First-principles data

Task: estimate the scalar-relativistic MP2 result for the isolated neutral H–Cr diatomic system (lowest electronic state found, head-on collision, by centre-of-mass energy) (remark: not checked against measurements).
Answer: distance of closest approach at 1 eV 1.134 Å, distance of closest approach at 3 eV 1.035 Å, distance of closest approach at 10 eV 0.847 Å, distance of closest approach at 30 eV 0.638 Å, distance of closest approach at 100 eV 0.4342 Å and distance of closest approach at 300 eV 0.2819 Å

Q: What does scalar-relativistic ωB97M-V give for the isolated neutral Cl–Se diatomic system (lowest electronic state found, head-on collision, by centre-of-mass energy) (remark: not checked against measurements)?
A: The distance of closest approach at 1 eV is 1.680 Å, the distance of closest approach at 3 eV is 1.613 Å, the distance of closest approach at 10 eV is 1.467 Å, the distance of closest approach at 30 eV is 1.273 Å, the distance of closest approach at 100 eV is 1.011 Å and the distance of closest approach at 300 eV is 0.748 Å.

Q: What does scalar-relativistic CCSD(T) give for the isolated neutral Sn–Sb diatomic system (lowest electronic state found, head-on collision, by centre-of-mass energy) (remark: not checked against measurements)?
A: The distance of closest approach at 1 eV is 2.045 Å, the distance of closest approach at 3 eV is 1.948 Å, the distance of closest approach at 10 eV is 1.761 Å, the distance of closest approach at 30 eV is 1.525 Å, the distance of closest approach at 100 eV is 1.243 Å and the distance of closest approach at 300 eV is 0.998 Å.

Q: What does scalar-relativistic CCSD(T) give for the isolated neutral H–Mo diatomic system (lowest electronic state found, head-on collision, by centre-of-mass energy) (remark: not checked against measurements)?
A: The distance of closest approach at 1 eV is 1.197 Å, the distance of closest approach at 3 eV is 1.111 Å, the distance of closest approach at 10 eV is 0.941 Å, the distance of closest approach at 30 eV is 0.738 Å, the distance of closest approach at 100 eV is 0.519 Å and the distance of closest approach at 300 eV is 0.3382 Å.

Q: What does scalar-relativistic PBE0 give for an isolated pair of neutral Zn and Nb atoms (lowest electronic state found, head-on collision, by centre-of-mass energy) (remark: not checked against measurements)?
A: The distance of closest approach at 1 eV is 2.090 Å, the distance of closest approach at 3 eV is 1.897 Å, the distance of closest approach at 10 eV is 1.623 Å, the distance of closest approach at 30 eV is 1.348 Å, the distance of closest approach at 100 eV is 1.061 Å and the distance of closest approach at 300 eV is 0.822 Å.

Task: estimate the scalar-relativistic Hartree-Fock result for an isolated pair of neutral H and Mn atoms (lowest electronic state found, head-on collision, by centre-of-mass energy) (remark: not checked against measurements).
Answer: distance of closest approach at 1000 eV 0.1504 Å and distance of closest approach at 3000 eV 0.0734 Å

Q: What does scalar-relativistic CCSD(T) give for the isolated neutral Li–Na diatomic system (lowest electronic state found, head-on collision, by centre-of-mass energy) (remark: not checked against measurements)?
A: The distance of closest approach at 1 eV is 1.705 Å, the distance of closest approach at 3 eV is 1.382 Å, the distance of closest approach at 10 eV is 1.037 Å, the distance of closest approach at 30 eV is 0.792 Å, the distance of closest approach at 100 eV is 0.553 Å and the distance of closest approach at 300 eV is 0.3318 Å.

Q: What does scalar-relativistic CCSD(T) give for the isolated neutral Ar–Se diatomic system (lowest electronic state found, head-on collision, by centre-of-mass energy) (remark: not checked against measurements)?
A: The distance of closest approach at 1000 eV is 0.528 Å.